| compound | symmetry | case | theory | result |
|---|---|---|---|---|
| TiNbC₂ | R3̄m | (101̄4) surface, TiNbC₂ termination above TiNbC₂ | DFT (r2SCAN) | displacement of surface carbon atoms away from the middle of the slab 0.03 Å; displacement of surface titanium atoms away from the middle of the slab -0.11 Å; displacement of surface niobium atoms away from the middle of the slab -0.10 Å |
| BaLaAgTe2S | Cmcm | (011) surface, ending in Ag over Te | r2SCAN+rVV10 | displacement of surface silver atoms away from the middle of the slab -0.34 Å |
| Ba₂MgSi₂O₇ | C2/c | (001) surface, O termination above Ba and SiO | DFT (r2SCAN) | displacement of surface oxygen atoms away from the middle of the slab -0.09 Å |
| BiSbS₃ | Pnma | (001) surface, S termination above Sb | r2SCAN+rVV10 | displacement of surface sulfur atoms away from the middle of the slab 0.00 Å |